First-principles data

We ran MGGAC on the Ba-Fe-Cu-Ga compound BaFeCuGa5 (space group C2/m, monoclinic) and found that its electronic density of states near the Fermi level (within about 0.4 eV) is 0.373 states/eV per atom, its spin polarization near the Fermi level is -22.36 % and its largest single-site spin moment (m_max) is 2.209 μ_B.
When nickel-site copper (Cu_Ni) in B2 MnNi (substitution level 1/16) is calculated with DFT-PBEsol, the electronic density of states near the Fermi level (within about 0.4 eV) is 0.781 states/eV per atom, the spin polarization near the Fermi level is -40.92 %, the total magnetization of the cell is 67.97 μ_B and the largest single-site spin moment (m_max) is 3.421 μ_B.
When neutral helium at an interstitial site (He_i) in La8SiBi5 (space group I-4, tetragonal) (28-site supercell) is calculated with DFT-r2SCAN, the electronic density of states near the Fermi level (within about 0.4 eV) is 0.836 states/eV per atom.
We ran rVV10 on tantalum-site tungsten (W_Ta) in tantalum sulfide (TaS2) (space group R-3m, rhombohedral) (substitution level 1/8) and found that its electronic density of states near the Fermi level (within about 0.4 eV) is 0.491 states/eV per atom.
When delta′-Ti2N is calculated with r2SCAN+rVV10+SOC, the electronic density of states near the Fermi level (within about 0.4 eV) is 0.452 states/eV per atom.
We ran DFT-PBEsol on a neutral aluminum-on-copper antisite defect (Al_Cu) (next to 4 Al and 8 Pt) in Ru-Pt-Cu-Al compound RuPt4Cu2Al (space group P4/mmm, tetragonal) (32-site supercell) and found that its electronic density of states near the Fermi level (within about 0.4 eV) is 0.922 states/eV per atom.
We ran BLYP on the La-Ir-Zn compound La5Ir2Zn5 (space group C2/m, monoclinic) and found that its electronic density of states near the Fermi level (within about 0.4 eV) is 0.887 states/eV per atom.
When a neutral vacant niobium site (Va_Nb) (site 1 of 2) in ordered Ta0.25Nb0.75Mo (space group Pmmm, orthorhombic) (32-site supercell) is calculated with DFT-r2SCAN, the electronic density of states near the Fermi level (within about 0.4 eV) is 0.769 states/eV per atom.
We ran r2SCAN+SOC on strontium palladium tin antimonide (Sr2Pd4SnSb3) (space group P-4m2, tetragonal) and found that its electronic density of states near the Fermi level (within about 0.4 eV) is 0.459 states/eV per atom.
We ran HISS on a neutral tantalum-on-vanadium antisite defect (Ta_V) in Ta-V-Fe compound TaVFe4 (space group F-43m, cubic) (24-site supercell) and found that its electronic density of states near the Fermi level (within about 0.4 eV) is 0.316 states/eV per atom, its spin polarization near the Fermi level is 56.99 %, its total magnetization of the cell is 40.3 μ_B and its largest single-site spin moment (m_max) is 2.876 μ_B.
When K3HfTa2O9 (space group P-3m1) is calculated with SCAN+rVV10, the electronic density of states near the Fermi level (within about 0.4 eV) is 0.392 states/eV per atom.
We ran DFT-r2SCAN on CrSi4P4 (space group P1, triclinic) and found that its electronic density of states near the Fermi level (within about 0.4 eV) is 0.188 states/eV per atom, its spin polarization near the Fermi level is -93.82 % and its largest single-site spin moment (m_max) is 2.250 μ_B.
When a neutral vacant silicon site (Va_Si) in Cu3SiTe4 (space group I-42m, tetragonal) (32-site supercell) is calculated with DFT-r2SCAN, the electronic density of states near the Fermi level (within about 0.4 eV) is 0.535 states/eV per atom.
We ran DFT-PBEsol on nitrogen-site boron (B_N) in InTi2N MAX phase (substitution level 1/8) and found that its electronic density of states near the Fermi level (within about 0.4 eV) is 0.505 states/eV per atom.
When cobalt-site manganese (Mn_Co) (site 2 of 9) in Ru-Ir-Co compound Ru4IrCo9 (space group P3m1, trigonal) (doped with 11.1% manganese) is calculated with optPBE-vdW, the electronic density of states near the Fermi level (within about 0.4 eV) is 1.201 states/eV per atom, the spin polarization near the Fermi level is -8.84 %, the total magnetization of the cell is 9.11 μ_B and the largest single-site spin moment (m_max) is 1.604 μ_B.
We ran DFT-PBEsol on gallium-site mercury (Hg_Ga) (9-fold site) in Sr-Pt-Ga compound SrPt6Ga4 (space group P-6m2, hexagonal) (substitution level 1/12) and found that its electronic density of states near the Fermi level (within about 0.4 eV) is 0.344 states/eV per atom.